copper(II) hexafluorotitanate (P-1) by r2SCAN => C<sub>45</sub> -3.9 GPa, C<sub>46</sub> 3.7 GPa, C<sub>56</sub> 15.4 GPa
Ni2IrB (Cmcm) by r2SCAN => bulk modulus 274 GPa